Ni9Ga2Te (space group P4/mmm); DFT-r2SCAN; net spin magnetic moment including spin–orbit interaction 1.74 μB per formula unit